## Na$_4$CuPu$_3$S$_8$ in R$\bar{3}$m
HSE06 results
calculated bandgap energy: 0.41 eV